First-principles data

Compound, Space group, Method, Remark, Electronic density of states near the Fermi level (within about 0.2 eV) [states/eV per atom]
tetragonal intermetallic Ba2LiIn7, "P-4m2, #115", MS0, doubtful, 0.361